- Zn2BiSbO6 (R-3), N at the O position, site fraction 1/18: DFT-r2SCAN (remark: doubtful: the moment doesn't fit the electron count, so bands are partly filled on this k-mesh) net spin magnetization integrated over the cell 0.531 μ_B, maximum atom-resolved spin moment 0.163 μ_B
- delafossite copper indium oxide (R-3m), As at the O position, site fraction 1/14: DFT-PBEsol net spin magnetization integrated over the cell 1 μ_B, maximum atom-resolved spin moment 0.100 μ_B
- ilmenite-type CuVO3 (R-3), Sr at the vanadium position, site fraction 1/8: rMS-RPBEl net spin magnetization integrated over the cell 3 μ_B, maximum atom-resolved spin moment 0.431 μ_B
- Bi2Ge3O9 (P6_3/m), Ga at the Ge position, site fraction 1/6: r2SCAN+D3(BJ) (remark: doubtful) net spin magnetization integrated over the cell 0.419 μ_B, maximum atom-resolved spin moment 0.042 μ_B
- CuZn2AlTe4 (I-42m), Sn at the Al position, site fraction 1/5: r2SCAN+rVV10 net spin magnetization integrated over the cell 1 μ_B, maximum atom-resolved spin moment 0.131 μ_B
- LiHSe (lithium hydrogen selenide) (Cc), As at the Se position, site fraction 1/24: vdW-DF2 net spin magnetization integrated over the cell 1 μ_B, maximum atom-resolved spin moment 0.357 μ_B
- SrGeP2O8 (C2/c), neutral P vacancy, 48-atom supercell: DFT-PBEsol net spin magnetization integrated over the cell 1 μ_B, maximum atom-resolved spin moment 0.309 μ_B
- M-type GdTaO4 (C2/c), Bi substituting for Gd, 1 in 4: DFT-PBEsol net spin magnetization integrated over the cell 21 μ_B, maximum atom-resolved spin moment 6.874 μ_B
- Cu2ZnSiS4 (Pmn21), I substituting for S (site 1 of 3), 12.5% I: DFT (LDA) (remark: doubtful: the moment doesn't fit the electron count, so bands are partly filled on this k-mesh) net spin magnetization integrated over the cell 0.846 μ_B, maximum atom-resolved spin moment 0.391 μ_B
- Na2ScAgCl6 (R3), neutral Cl vacancy (site 1 of 2), 30-atom supercell: DD-RSH-CAM net spin magnetization integrated over the cell 1 μ_B
- vacancy-ordered double perovskite cesium tellurium chloride (Fm-3m), neutral Cl vacancy, 36-atom supercell: DFT-PBEsol net spin magnetization integrated over the cell 0.998 μ_B, maximum atom-resolved spin moment 0.340 μ_B
- CuSiF6 (P-1), neutral F vacancy (site 1 of 3), 32-atom cell: DFT-PBEsol net spin magnetization integrated over the cell 3 μ_B, maximum atom-resolved spin moment 0.661 μ_B